First-principles data

When MgZnS2 (P-4m2) is calculated with HISS, the calculated Eg (HISS) is 4.41 eV and the calculated excess of the smallest direct bandgap over the fundamental bandgap at the HISS level is 0.00 eV. We ran HSE06+D3 on In2Sb4S9 (P-3c1) and found that its calculated min. direct gap is 0.89 eV, its density ρ is 4.73 g/cc and its decomposition energy (negative if stable) is 135 meV/atom. When zinc-blende BePo (F-43m) (temperature: 300, grain: 20, mass of: Po, mass: 127.6) is calculated with Boltzmann equation in r²SCAN, with Po's mass set to 127.6, the share of κ_lat due to interband phonon tunnelling at 300 K (r2SCAN, Boltzmann equation, mass substitution on one element) is 0.16 %, the relative weight of four-phonon processes in the scattering of heat-conducting phonons at 300 K after changing the mass of one atomic species (r2SCAN Boltzmann transport) is 25.2 %, the mean free path above which phonons carry half of the heat at 300 K (Boltzmann transport equation, r²SCAN, altered mass for one element) is 252.2 nm, the κL along a at 300 K (BTE, r2SCAN, one element's mass modified) is 94.15 W m⁻¹ K⁻¹, the κl,b (300 K, BTE, r2SCAN, mass substitution on one element) is 94.15 W m⁻¹ K⁻¹ and the κL along c at 300 K (r2SCAN BTE, mass of one atomic species changed) is 94.15 W m⁻¹ K⁻¹. We ran Boltzmann equation in r²SCAN+U, with Bi's mass set to 58.7 on NiBi2O6 (P4_2/mnm) (temperature: 300, mass of: Bi, mass: 58.7) and found that its mean phonon Γ/ω at 300 K (r2SCAN+U BTE, atomic mass of one species altered) is 1.23 %, its ratio of four-phonon to total scattering for heat-transporting modes at T = 300 K in an r2SCAN+U BTE calculation with the mass of one atomic species altered is 14.6 % and its phonon mean free path at 50% cumulative lattice thermal conductivity at 300 K (BTE, r2SCAN+U, one element's mass changed) is 32.9 nm.